When SrCaPt2Al6 (space group Amm2, No. 38) is calculated with M11-L, the N(E) within ~0.2 eV of EF is 0.417 states/eV per atom.
When W4Se5S3 (space group Cm, No. 8) is calculated with HSEsol, the calculated band gap is 1.4 eV.
When CoB2PbO6 (space group R-3, No. 148) (on the lattice of CoB2SnO6) is calculated with DFT (r2SCAN) (remark: doubtful: the cells may be in different spin or electronic states, so their differences needn't come from the stated change), the average nearest-neighbor distance ⟨dNN⟩ is 1.518 angstrom and the ⟨dNN⟩ (Pb site, 6-fold coordination) is 2.344 angstrom.
We ran rMS-RPBEl on Sr2FeO3H (space group Immm, No. 71) and found that its N(E) within ~0.2 eV of EF is 0.201 states/eV per atom, its spin polarisation in the vicinity of the Fermi level is -50.41 % and its maximum local spin moment is 2.002 μB.